HSE06 predicts that monoclinic (P21/c) ZrO2 with Al on 3.12% of the cation sites, Y on 3.12% of the cation sites and compensating vacancies on 1.56% of the O sites (stress-free, one quasi-random Zr30AlYO63 cell) has a mean static dielectric constant at fixed strain of 19.3, a lowest principal static dielectric constant at constant strain of 16.7, a median principal value of the static relative permittivity tensor, constant strain of 20.1 and a largest eigenvalue of the static dielectric tensor at fixed strain of 21.0. RPBE//rev-vdW-DF2 predicts that the reaction Ni(CH2CHCH2)Cp(g) + 2 SiH3Cl(g) → NiSi2(s) + 4 C2H2(g) + 3 H2(g) + 2 HCl(g) (remark: this method missed its lab check, putting depositions too far uphill) has a reaction energy without zero-point or thermal corrections of 7.92 eV, a free energy change of the reaction at 200 °C, 1 bar of each gas of 3.37 eV, a free energy change of the reaction at 300 °C, 1 bar of each gas of 2.54 eV and a free energy change of the reaction at 400 °C, 1 bar of each gas of 1.70 eV. r2SCAN predicts that SnO2 (P42/mnm) with Ge on 4.17% of the Sn sites (1.1×10²¹ cm⁻³) (periodic array of neutral dopants, at the undoped r2SCAN lattice) (remark: not checked against measurements) has an average linear lattice strain if the cell were allowed to relax of -0.328 %, a strain along the c axis if the cell were allowed to relax of -0.408 %, an in-plane lattice strain (⊥ c) on relaxing the cell of -0.287 %, a relative change in lattice parameter per unit dopant concentration of -2.85 Å3 and a computed ΔEg from dopant-induced strain only of 0.117 eV. PBEsol ΔSCF on r2SCAN+rVV10 geometries predicts that a surface W atom (bonded to 6 C; 2.8 Å below the surface's top heavy atom; one of 12 alike) of bare WC(0001), ending in W (remark: its lab check passed, but had no case like this; the slab is probably too thin, so it may be 0.4 eV off) has a W 4f7/2 binding energy shift relative to the substrate peak of 0.37 eV. r2SCAN+rVV10 predicts that magnesium- and titanium-codoped wurtzite AlN, with 8.33% and 8.33% of cation sites occupied, respectively ((0001) film, equibiaxial strain -3%, one SQS realization, cell contents Al40Mg4Ti4N48) (remark: this method missed its lab check) has an electromechanical coupling factor kt² of 3.8 %. r2SCAN predicts that 3C-SiC (F-43m) with B on 3.12% of the C sites (1.5×10²¹ cm⁻³) (periodic array of neutral dopants, at the undoped r2SCAN lattice, no spin-orbit coupling) (remark: not checked against measurements) has a computed band gap of the pristine host of 1.720 eV. LAK on r2SCAN geometries predicts that an In atom (bonded to 6 O; to 5 O without the defect; 2.73 Å from the defect) at interstitial H (charge -1; as a hydroxyl; nearest metals In at 2.7 Å, In at 2.7 Å, In at 3.0 Å, In at 3.3 Å and In at 3.5 Å) in In-Ga-Zn oxide (amorphous, 3:1:1 metal atomic ratio) (remark: such values missed their lab check, which had only other elements; a learned potential made the glass; it may ionize in a larger cell; metals trap two of the electrons, and in HSE06 such forms are almost never as stable as charge +1; the sign means little, as η is near 1) has a ¹¹⁵In nuclear quadrupole coupling constant (C_Q) of 236 MHz. ωB97X-D3(BJ) predicts that gaseous SiH2Cl (name: chlorosilyl radical) has an energy of zero-point vibrations of 0.456 eV.